Simulation summary

CuLa2Sb4 (P-4m2) was studied in DFT (r2SCAN), where its phonon-limited resistivity at 300 K equals 27 μΩ cm.

AlCuDy (P-62m) was studied in DFT (r2SCAN), where its phonon-limited resistivity at 300 K equals 37 μΩ cm.

Al2Pd5Y (I4/mmm) was studied in DFT (r2SCAN), where its phonon-limited resistivity at 300 K equals 9 μΩ cm.

Within DFT (r2SCAN), Zr3ZnO (Cmcm) is found to have a phonon-limited resistivity at 300 K of 55 μΩ cm.

Within DFT (r2SCAN), Ni3In2Sn (P6/mmm) is found to have a phonon-limited resistivity at 300 K of 9 μΩ cm.

Zn3Ni2Ca (P6/mmm) was studied in DFT (r2SCAN), where its phonon-limited resistivity at 300 K equals 17 μΩ cm.

Within PBEsol with spin–orbit coupling, Nb2SnC MAX phase (P63/mmc) is found to have a phonon-limited resistivity at 300 K of 15 μΩ cm. As measured, it has a resistivity of 57.7 μΩ cm (211 MAX phase, 300 K).

HfFe6Ge6-type Sn6V6Lu was studied in PBEsol with spin–orbit coupling, where its phonon-limited resistivity at 300 K equals 84 μΩ cm.

AlPtHf (P-62m) was studied in DFT (r2SCAN), where its phonon-limited resistivity at 300 K equals 63 μΩ cm.

Within DFT (r2SCAN), Rh2ZnIn (P4/mmm) is found to have a phonon-limited resistivity at 300 K of 4 μΩ cm.

Within DFT (r2SCAN), Mg5Ga2 (Ibam) is found to have a phonon-limited resistivity at 300 K of 17 μΩ cm.

AlZn2Rh4Zr (P4/mmm) was studied in DFT (r2SCAN), where its phonon-limited resistivity at 300 K equals 9 μΩ cm.

Within DFT (r2SCAN), HoTe3 (Cmcm) is found to have a phonon-limited resistivity at 300 K of 30 μΩ cm.

B2 PdSc was studied in DFT (r2SCAN), where its phonon-limited resistivity at 300 K equals 11 μΩ cm.

Ir3YB2 (P6/mmm) was studied in DFT (r2SCAN), where its phonon-limited resistivity at 300 K equals 49 μΩ cm.

Within DFT (r2SCAN), Ga2Pt2ScY (P-3m1) is found to have a phonon-limited resistivity at 300 K of 30 μΩ cm.

HfY3N4 (Cmmm) was studied in PBEsol with spin–orbit coupling, where its phonon-limited resistivity at 300 K equals 14 μΩ cm.

ScRhIrSi2 (I-4m2) was studied in DFT (r2SCAN), where its phonon-limited resistivity at 300 K equals 20 μΩ cm.

Zr3PtCu2Al3 (P-62m) was studied in DFT (r2SCAN), where its phonon-limited resistivity at 300 K equals 48 μΩ cm.

Within DFT (PBEsol), Mn6YGe6 (P6/mmm) is found to have a phonon-limited resistivity at 300 K of 71 μΩ cm.

AlZn2Rh4Ti (P4/mmm) was studied in DFT (r2SCAN), where its phonon-limited resistivity at 300 K equals 7 μΩ cm.

LaMn2Si2 (I4/mmm) was studied in DFT (PBEsol), where its phonon-limited resistivity at 300 K equals 270 μΩ cm.

Within DFT (r2SCAN), PbAl5Ba5 (P-6m2) is found to have a phonon-limited resistivity at 300 K of 82 μΩ cm.

Zr3As (P42/n) was studied in DFT (PBEsol), where its phonon-limited resistivity at 300 K equals 230 μΩ cm.

Within DFT (PBEsol), Pd4Ca4Si3 (C2/c) is found to have a phonon-limited resistivity at 300 K of 57 μΩ cm.

L12 Rh3Zr was studied in DFT (r2SCAN), where its phonon-limited resistivity at 300 K equals 12 μΩ cm.

Within DFT (r2SCAN), Al5Cu5Ca2 (Pmmm) is found to have a phonon-limited resistivity at 300 K of 13 μΩ cm.

Bi3Sc4Te (Cmmm) was studied in DFT (r2SCAN), where its phonon-limited resistivity at 300 K equals 25 μΩ cm.

Sn2CuZr (P4/nmm) was studied in DFT (r2SCAN), where its phonon-limited resistivity at 300 K equals 29 μΩ cm.

Within DFT (r2SCAN), Ga2Nb3TiC2 (P3m1) is found to have a phonon-limited resistivity at 300 K of 32 μΩ cm.

Pd4Ho3Ge4 (Immm) was studied in DFT (r2SCAN), where its phonon-limited resistivity at 300 K equals 74 μΩ cm.

Ni2Si (P-62m) was studied in DFT (r2SCAN), where its phonon-limited resistivity at 300 K equals 14 μΩ cm. Experiment gives Ni2Si (orthorhombic, Pnma) a resistivity of 25 μΩ cm (approximate).